Computed values

According to LDA, Ca$_{2}$InPN$_{4}$ [#31] has a hydrogenic donor binding energy of 38.7 meV, an orbit radius of a donor electron in the hydrogenic model of 16.4 Å and a static dielectric constant for point-charge screening of 11.2.